Calculated properties

| Compound | Symmetry | Theory | Theoretical Eg (direct) [eV] |
|---|---|---|---|
| LiBiO2 | C2/c | r2SCAN meta-GGA | 2.91 |
| SrS5O16 | P1 | HSE06 hybrid DFT | 7.08 |